| compound | space group | system | theory | remark | result | experiment |
|---|---|---|---|---|---|---|
| Ag4Au5Mn | P2/m | - | GGA-PBEsol | not the ground state | ΔE_f 0.0 eV per atom | - |
| L12 Fe3Ga | Pm-3m | +0.75% uniaxial strain along [111] | LDA (VWN) | - | net spin moment 1.7 μ_B/atom | - |
| K2TiN2 | P-3m1 | - | HISS | - | wavenumber of the lowest-lying optical phonon at the Brillouin zone centre (negative if imaginary) 94.40 cm-1 | - |
| Ca2MoAgO6 | C2/m | - | r²SCAN | - | cell volume per atom 13 Å^3/atom | - |
| Sr2MgTe3 | P-3m1 | ordered P3m1 structure with 17% unlike-atom pairs | GGA-PBEsol | - | ΔE_f -1.4 eV per atom | - |
| tin dioxide | Pbca | - | TPSS | - | ΔE_f -1.7 eV per atom | SnO2 (rutile, P42/mnm): formation enthalpy = -2.006 eV/atom |
| ordered Mg0.25Zn0.75S | R3m | - | HSE | - | cell volume per atom 21 Å^3/atom | - |
| In2LaPt | Cmcm | - | r²SCAN | - | cell volume per atom 24 Å^3/atom | - |